In3La3NiPt2 in P-62m, No. 189, (10-10) surface plane, 13.1 Å slab
functional: PBEsol
N(E) within ~0.2 eV of EF: 0.832 states/eV per atom